Calculated properties

Within r2SCAN+rVV10 with HSE06 band edges, a NbRh$_3$(100)/ZnGa$_2$O$_4$(100) Schottky contact (remark: this method failed a lab check: a barrier's change between two metals on one substrate) is found to have an n-type Schottky barrier of 0.701 eV and a p-type Schottky barrier of 3.72 eV.